{"compound": "amorphous In-Ga-Zn-O (In:Ga:Zn = 3:2:1)", "system": "O atom (bonded to 1 In, 1 Ga and 1 Zn; 2.87 Å from the defect) at interstitial H (charge -1; as H on metal; nearest metals Zn at 1.7 Å, In at 1.8 Å, In at 2.6 Å, In at 3.3 Å and Ga at 3.7 Å)", "method": "r²SCAN", "remark": "not checked against measurements; a learned potential made the glass; usually not the lowest form at this charge; without the cell's charged background, about 0.2 eV higher per unit of positive charge; with the core hole its sign may differ", "initial-state O 1s binding-energy shift (relative to its element's mean in the defect-free film) [eV]": -0.43, "initial-state O 1s binding-energy shift (relative to the same atom without the defect) [eV]": 0.02}
{"compound": "thermal ALD of CuAl2 on Al/Cu-terminated θ-CuAl2(101) from Cu(hfac)(vtms), then AlCl3, then H2", "system": "doses: 10 Pa for 2 s then 100 Pa for 10 s then 100 Pa for 10 s, with 5 s purges, hfac: hexafluoroacetylacetonate, vtms: vinyltrimethylsilane, SiC5H12", "method": "a mean-field microkinetic model on r²SCAN+rVV10//rev-vdW-DF2 (worse than guessing on published processes)", "remark": "this model missed its lab check; the precursor already loosens a ligand as it lands; the model has no sink for the precursor's carbon, so any that stays limits growth; saturation is unsure, as dense layers rebuild the surface; no growth of CuAl2, with solid AlF3 favoured; that may be false, as this functional puts deposition too far uphill", "net Al growth per cycle (100 °C) [atoms/nm²]": 0.00, "net Cu growth per cycle (100 °C) [atoms/nm²]": 0.00}
{"compound": "surface reaction HCOOH_ads → HCOO_ads + H_ads on Rh(211) with 2.8 × 10¹⁴ cm⁻² of preadsorbed CH2CHCH2", "system": "1.07 nm² of surface per periodic cell", "method": "RPBE//rev-vdW-DF2", "remark": "the reactant is unbound in this method, so this means little", "activation barrier from the adsorbed reactant [eV]": 0.32}
{"compound": "a regular Si-Si bond near the interface of SiO2 on Si(001) (model 3)", "system": "1.6 Å into the Si from interface 1, total charge 0, reaction: Si-Si + H2S → Si-SH + H-Si", "method": "HISS", "remark": "one path at one site in one model; an end point may not be fully relaxed; the products have a lower arrangement; not checked against measurements", "reaction energy (final less initial state) [eV]": 1.12}
{"compound": "isolated Al2O3(010) slab of 10 cation layers built from the θ phase (C2/m)", "system": "planes indexed using lattice constants 11.8, 2.9, 5.6 Å, after adsorption of 3 H2O on each face of the 64 Å² cell", "method": "r²SCAN+rVV10", "remark": "not checked against measurements; sensitive to the arrangement of H; the k-mesh can miss a band edge", "electron affinity (from the bulk band edge, mean of both faces) [eV]": 1.83}
{"compound": "clean β-Ga2O3(010) surface", "system": "surface O atom (bonded to 2 Ga, and to Zn of the adsorbate; 0.1 Å below the adsorbate-free surface's top heavy atom) beside reacted ZnEt2 (split into C2H5Zn (on Ga and O) and C2H5 (on Ga)), surface coverage 0.73 nm⁻²", "method": "r²SCAN on r²SCAN+rVV10 geometries", "remark": "the surface is metastable, as it has a lower form; other products may be lower", "Bader charge of O (ground state) [e]": -1.26, "Bader charge of O (with the core hole, counting its charge) [e]": -0.78}
{"compound": "reaction AlH(Me-amd)* → Al(Me-amd)* + H* on Al-terminated Ni2Al3(10-11)", "system": "Me-amd: N,N'-dimethylacetamidinate", "method": "harmonic transition-state theory on RPBE//rev-vdW-DF2", "log10 of the forward rate constant in s⁻¹ (200 °C)": 0.2, "log10 of the forward rate constant in s⁻¹ (300 °C)": 2.4, "log10 of the forward rate constant in s⁻¹ (400 °C)": 4.0, "log10 of the backward rate constant in s⁻¹ (300 °C, per site at unit coverages)": 5.2}
{"compound": "C", "space_group": "Fd-3m", "system": "Sn on C's site next to a vacancy of C, net spin 1 μB at charge -1 and 0 μB at charge -2", "method": "HSE06", "remark": "such energies were too low in their lab check", "vertical emission energy if radiative (electron capture at charge -1) [eV]": 2.16, "vertical photoionization energy (electron release from charge -2) [eV]": 2.24, "vertical emission energy if radiative (hole capture at charge -2) [eV]": 3.05, "vertical photoionization energy (hole release from charge -1) [eV]": 3.13}
{"compound": "CH4 adsorbate on the Al/Ru-terminated RuAl(110) facet", "method": "optB88-vdW//rev-vdW-DF2", "remark": "the same calculation in rev-vdW-DF2 missed its lab check", "adsorption energy (negative if bound) [eV]": -0.22}
{"compound": "solid Ga(C13H30N3S)(Me)2 (C13H30N3S has SMILES CC(C)(C)N=S(C)(=NC(C)(C)C)[N-]C(C)(C)C)", "system": "hypothetical molecular crystal isostructural with the Al analogue, space group P21/c, 8 f.u. per primitive cell, ordered approximation to a disordered crystal", "method": "r²SCAN+rVV10//rev-vdW-DF2", "remark": "the same calculation in rev-vdW-DF2 missed its lab check on differences between like compounds", "static sublimation energy (no vibrations) [kJ/mol]": 112.8, "sublimation enthalpy at 298 K (estimated as the static energy minus 2RT) [kJ/mol]": 107.8}
{"compound": "bare β-Si3N4(0001)", "system": "C atom (bonded to O and Mo, and to N of the surface; one of 2 alike) of intact adsorbed Mo(CO)6, coverage 0.67 per nm²", "method": "r²SCAN+rVV10", "remark": "the surface is metastable, as it has a lower form; at best metastable, as a reacted form is lower", "bond length C-O [Å]": 1.37, "bond length C-Mo [Å]": 2.18, "bond length C-N (to the surface) [Å]": 1.35, "height above the adsorbate-free surface's top heavy atom [Å]": 0.8}
{"compound": "amorphous In-Zn-O with In:Zn = 2:1", "system": "O atom (bonded to 4 In at 2.04 to 2.31 Å), defect-free quenched configuration #5", "method": "r²SCAN", "remark": "such values missed their lab check; a learned potential made the glass", "quadrupole coupling C_Q of ¹⁷O [MHz]": -2.07, "field-gradient asymmetry η": 0.51}
{"compound": "amorphous Ga-Zn-O with Ga:Zn = 5:1", "system": "Ga atom (neighbours O at 1.82, 1.86 and 1.88 Å; H at 1.55 Å; nearest metal Ga at 3.14 Å; 1.55 Å from the defect) at an O vacancy holding one H (charge +1; as H on metal; the missing O was bonded to 3 Ga; nearest metals Ga at 1.8 Å, Ga at 2.3 Å, Ga at 3.1 Å, Zn at 3.1 Å and Ga at 3.5 Å)", "method": "r²SCAN", "remark": "not checked against measurements; a learned potential made the glass; without the cell's charged background, about 0.2 eV higher per unit of positive charge; with the core hole its sign may differ", "initial-state Ga 1s binding-energy shift (relative to its element's mean in the defect-free film) [eV]": 0.23, "initial-state Ga 1s binding-energy shift (relative to the same atom without the defect) [eV]": 0.05}
{"compound": "2nd intermediate of water, aided by NH3, cleaving the Si–N bond of Si(CH3)(OH)2–NHSiH3 (cluster model, SiCN) in aqueous solution", "system": "3 further explicit waters, etchant at 1 mol/L, associative path; at this point: adduct", "method": "ωB97M-V/SMD//B3LYP-D4", "Si-N Wiberg bond order (bond to the leaving group)": 0.30, "intrinsic atomic orbital charge on the central Si [e]": 1.75, "intrinsic atomic orbital charge on the leaving N [e]": -0.95}
{"compound": "InAs", "space_group": "F-43m", "system": "in biaxial tension in (111), equal strains in the plane, free along its normal", "method": "r²SCAN", "mean in-plane true stress (at 0.8% biaxial strain) [GPa]": 0.95, "mean in-plane true stress (at 2% biaxial strain) [GPa]": 2.27, "mean in-plane true stress (at 4% biaxial strain) [GPa]": 4.22, "mean in-plane true stress (at 6% biaxial strain) [GPa]": 5.82, "mean in-plane true stress (at 8% biaxial strain) [GPa]": 7.10, "mean in-plane true stress (at 10% biaxial strain) [GPa]": 8.11}
{"compound": "monoclinic (P21/c) ZrO2 with Al on 3.12% of the cation sites and H on 1.56% of the anion sites", "system": "stress-free, one quasi-random Zr31AlO63H cell", "method": "r²SCAN+rVV10", "effective coordination number of H": 2.4, "mean bond length of H [Å]": 2.145}
{"compound": "aluminium nitride", "system": "Ca_Al-Ge_Al associate, ground-state structure at each charge state q", "method": "HSE06", "remark": "not checked against measurements", "change in formation energy at a hydrostatic volume change of -1.5% (charge 0) [meV]": 255, "change in formation energy at a hydrostatic volume change of +1.5% (charge 0) [meV]": -250, "change in formation energy at -2% biaxial strain in the (001) plane (charge 0) [meV]": 561, "change in formation energy at +2% biaxial strain in the (001) plane (charge 0) [meV]": -583, "change in formation energy at -1% strain under uniaxial stress along [100] in the most favourable orientation (charge 0) [meV]": 94, "change in formation energy at +1% strain under uniaxial stress along [100] in the most favourable orientation (charge 0) [meV]": -116}
{"compound": "amorphous Ga-Zn-O with Ga:Zn = 2:1", "system": "O atom (bonded to 3 Ga; 3.07 Å from the defect) at interstitial H (charge -1; as a hydroxyl; nearest metals Ga at 2.4 Å, Zn at 2.7 Å, Ga at 2.7 Å, Ga at 3.0 Å and Zn at 3.1 Å)", "method": "r²SCAN", "remark": "not checked against measurements; a learned potential made the glass; metals trap two of the electrons; without the cell's charged background, about 0.2 eV higher per unit of positive charge; with the core hole its sign may differ", "initial-state O 1s binding-energy shift (relative to its element's mean in the defect-free film) [eV]": -0.04, "initial-state O 1s binding-energy shift (relative to the same atom without the defect) [eV]": -0.35}
{"compound": "uncharged 180-degree domain wall in monolayer SnGeTe2 with the SnS structure (Sn and Te below, Ge and Te above)", "system": "initial wall position between rows, 6-cell supercell containing two walls", "method": "LDA", "remark": "not checked against measurements; the wall may be at a saddle, and functionals differ widely", "wall energy (negative if stripes are preferred) [meV/Å]": 14.97, "peak polar displacement between the walls as a share of the uniform layer's": 0.54}
{"compound": "Ru(0001) slab with an ordered (2×2) overlayer of O adatoms in threefold hcp positions (¼ monolayer)", "system": "C atom (bonded to H and 2 C, and to Ru of the surface; C-C 1.45 to 1.53 Å, C-surface Ru 2.18 Å; one of 2 alike) of intact adsorbed CpH, surface coverage 0.99 nm⁻²", "method": "RPBE ΔSCF on r²SCAN+rVV10 geometries", "remark": "its lab check passed, but had no case like this; a bond of the surface opens", "core-level C 1s binding energy (from the Fermi level, calibrated to one measured line) [eV]": 283.56}
{"compound": "amorphous In-Ga-Zn oxide (In:Ga:Zn = 1:3:6)", "system": "Ga atom (with a share of the trapped electrons; neighbours O at 1.88, 1.89 and 1.96 Å; nearest metal Ga at 2.39 Å; 1.73 Å from the defect) at an O vacancy with one H 3.7 Å away (charge -1; as H on metal; the missing O was bonded to 1 Ga and 3 Zn; the metals nearest to the vacant site are Ga at 1.3 Å, Ga at 1.7 Å, Zn at 2.3 Å, Zn at 3.3 Å and Zn at 3.4 Å)", "method": "LAK ΔSCF on r²SCAN geometries", "remark": "not checked against measurements; a learned potential made the glass; metals trap two of the electrons, and in HSE06 such forms are almost never as stable as charge +1; without the cell's charged background, about 0.2 eV higher per unit of positive charge", "core-level Ga 2p binding-energy shift (relative to its element's mean in the defect-free film) [eV]": -0.16}
{"compound": "reaction TaBr5* → TaBr4* + Br* on Si-terminated TaSi2(10-12) precovered with 6.5 Br per nm²", "system": "1.53 nm² of surface per periodic cell", "method": "harmonic transition-state theory on RPBE//rev-vdW-DF2", "remark": "only an estimate, as no saddle converged; may be too fast, as any rise to the separated fragments isn't counted", "log10 of the reaction probability per collision from the gas (300 °C, if the layer doesn't block it)": -22.9}
{"compound": "amorphous InGaZnO4 (cooled at 270 K/ps)", "system": "O atom (neighbours Zn at 1.97 Å (which has 4 O), Zn at 1.99 Å (4 O), In at 2.16 Å (4 O), Zn at 2.24 Å (4 O); 4.4 Å from the defect) at an O vacancy holding one H (charge 0; as H on metal; the missing O was bonded to 1 In and 2 Ga; nearest metals Ga at 1.7 Å, Ga at 1.7 Å, Zn at 2.9 Å, In at 3.4 Å and Zn at 3.5 Å)", "method": "r²SCAN", "remark": "a learned potential made the glass; this form is never the stable one in HSE06", "net s spin on the atom (in its PAW sphere) [electrons]": 0.008, "net p spin on the atom (in its PAW sphere) [electrons]": 0.096}
{"compound": "gas-phase dissociative ionization e⁻ + Si(CH2SiMe3)F3 → SiF3 + CH2SiMe3⁺ (rearranged) + 2 e⁻", "method": "CCSD(T)//ωB97X-D3(BJ)", "remark": "not checked against measurements", "thermochemical threshold energy at 0 K [eV]": 10.95}
{"compound": "(CH3)3CNH2 adsorbed on the Mo(110) surface precovered with 3.6 × 10^14 N(CH3)2/cm²", "system": "1.12 nm² of surface per periodic cell", "method": "optB88-vdW//rev-vdW-DF2", "remark": "the same calculation in rev-vdW-DF2 missed its lab check on clean surfaces; the layer rearranges into a higher form than its reference, and a lower one may exist", "adsorption energy (negative if bound) [eV]": -0.34, "change in adsorption energy from the clean surface (positive if weaker) [eV]": 1.06}
{"compound": "6-layer stack of BN in Ab Ca Bc Ca Ab Bc stacking", "system": "stacking order: bottom → top, anions: uppercase", "method": "HSE06 on r²SCAN+rVV10 geometries", "remark": "not checked against measurements", "valence band maximum relative to the vacuum above (at 0.98 of the way from Γ to K) [eV]": -6.326, "share of the valence band maximum on layer 1 from the bottom [%]": 0.00, "share of the valence band maximum on layer 2 from the bottom [%]": 4, "share of the valence band maximum on layer 3 from the bottom [%]": 93, "share of the valence band maximum on layer 4 from the bottom [%]": 3, "share of the valence band maximum on layer 5 from the bottom [%]": 0.00}
{"compound": "reaction tmeda* → CH3N(CH3)CH2CHN(CH3)CH3* + H* on Al-terminated NiAl(100)", "system": "tmeda: tetramethylethylenediamine", "method": "optB88-vdW//rev-vdW-DF2", "remark": "not checked against measurements", "reaction energy (each species adsorbed separately) [eV]": -0.73}
{"compound": "α-quartz SiO2(0001) with 9.7 geminal silanols per nm²", "system": "band of the Si-O stretch of OH bonded to Si (mixed with the motion of the slab's own bonds; the higher in wavenumber of 2 such; one mode per cell) at the reacting site after the step O-H* + SiMe3(NMe2) → O-SiMe3* + HNMe2, 1.4 nm² cell", "method": "rev-vdW-DF2", "remark": "such values missed their lab check in r2SCAN+rVV10; the product may have lower forms", "harmonic wavenumber [cm-1]": 992}
{"compound": "AlSc", "space_group": "Pm-3m, #221", "system": "vacancy-mediated bismuth diffusion, substitutional on the Al site, paired with V_Al", "method": "PBEsol on r²SCAN geometries", "remark": "not checked against measurements", "solute-vacancy binding energy (positive if they attract) [eV]": 0.35}
{"compound": "pristine copper (110) substrate", "system": "surface Cu atom (bonded to 7 Cu, and to Si of the adsorbate; level with the adsorbate-free surface's top heavy atom; one of 2 alike) beside the adsorbed product of the step SiH2Cl2 → SiH2Cl* + Cl*, surface coverage 0.93 nm⁻²", "method": "r²SCAN ΔSCF on r²SCAN+rVV10 geometries", "remark": "its lab check passed, but had no case like this; the product may have lower forms", "core-level Cu 2p3/2 binding energy (from the Fermi level, calibrated to one measured line) [eV]": 932.59, "core-level Cu 2p3/2 binding-energy shift (relative to the substrate's own line) [eV]": -0.21, "initial-state part of the Cu 2p3/2 shift (relative to the substrate's own line) [eV]": -0.48, "final-state (screening) part of the Cu 2p3/2 shift (relative to the substrate's own line) [eV]": 0.27}
{"compound": "amorphous Ga-Zn-O with Ga:Zn = 1:2", "system": "O atom (neighbours Ga at 1.85 Å (which has 4 O), Zn at 1.97 Å (4 O), Zn at 2.02 Å (4 O), Zn at 2.12 Å (5 O)), sample 6, generated by quenching, no defect introduced, smeared by 1 eV, energy axis anchored to the peak position measured for ZnO", "method": "LAK with a full core hole on r²SCAN geometries", "remark": "not checked against measurements; a learned potential made the glass", "peak cross-section of the O K-edge absorption (1st of 3 peaks) [Mb]": 0.94, "peak cross-section of the O K-edge absorption (2nd of 3 peaks) [Mb]": 0.77, "peak cross-section of the O K-edge absorption (3rd of 3 peaks) [Mb]": 0.69}
{"compound": "a free-standing (111) film of 6 cation layers cut from monoclinic (P21/c) Hf0.5Zr0.5O2", "system": "Hf and Zr in alternate planes, bare, doped with 2 N for O and 1 O vacancy per 49 Å² cell, dopants in the second cation layer", "method": "PBEsol on r²SCAN+rVV10 geometries", "remark": "not checked against measurements; includes a lasting rearrangement of the host", "solution energy (taking up NH3 and giving off H2O) [eV per N]": 2.584, "change on doping in the vacuum-level step (face near the dopants minus far face) [eV]": -0.65}